According to DFT (r2SCAN), interstitial H at the coincidence interface of CoAl(110) with Si-terminated 3C-SiC(111) (most stable interstitial site, one solute atom per 0.90 nm², matched at 8:11 surface cells, rotated by 12.4°, SiC strained by 3.1% and -3.3%) (remark: not checked against measurements; an idealized interface, with no sites tried inside the SiC; the host has moments that may be an artifact; may not be fully relaxed; the interface was relaxed in a higher electronic state) has an energy of the segregated solute minus that of the solute at an interstitial site in bulk CoAl of -1.05 eV.